Computed values

DFT-r2SCAN run on K2O2 (Cmce) finished: K/G = 2.27, longitudinal wave speed c_L = 4.93 km s⁻¹, speed of sound (transverse waves) = 2.60 km s⁻¹, average sound speed v_avg = 2.91 km s⁻¹, Debye temperature T_D = 325 K, lower limit of lattice thermal conductivity = 0.80 W/mK